Computed values

tantalum hemicarbide (Ta2C) (P-3m1, #164), Ga solute, chemical potentials bounded by the elemental phases or spontaneous vacancy formation, competing compounds not considered | r²SCAN (remark: not checked against measurements) | Ta-rich equilibrium activation enthalpy of interstitial diffusion, with its most stable site as the zero of energy: 5.78 eV | C-rich equilibrium activation enthalpy of interstitial diffusion, with its most stable site as the zero of energy: 6.88 eV
Ta (Im-3m), dissolved Pd | RPBE on r2SCAN geometries (remark: the same calculation in r2SCAN missed its lab check) | activation energy for interstitial diffusion at equilibrium, referenced to the most stable site: 4.14 eV
pentatitanium trisilicide (Ti5Si3) (P6_3/mcm, #193), Ge solute, chemical potentials bounded by the elemental phases or spontaneous vacancy formation, competing compounds not considered | optB86b-vdW on r2SCAN geometries (remark: not checked against measurements) | Ti-rich equilibrium activation enthalpy of interstitial diffusion, with its most stable site as the zero of energy: 4.04 eV | Si-rich equilibrium activation enthalpy of interstitial diffusion, with its most stable site as the zero of energy: 2.42 eV
tungsten disilicide (WSi2) (I4/mmm, #139), Ir solute, chemical potentials bounded by the elemental phases or spontaneous vacancy formation, competing compounds not considered | RPBE on r2SCAN geometries (remark: not checked against measurements; may not be converged with the cell's size; this route is in doubt) | W-rich equilibrium activation enthalpy of interstitial diffusion, with its most stable site as the zero of energy: 6.37 eV | Si-rich equilibrium activation enthalpy of interstitial diffusion, with its most stable site as the zero of energy: 7.28 eV